Simulation summary

AuGaO$_{2}$ [#194] / r²SCAN / formation energy -1.33 eV per atom
Zn$_{3}$Sn$_{4}$VP$_{16}$O$_{48}$ [#3] / r²SCAN / formation energy -2.13 eV per atom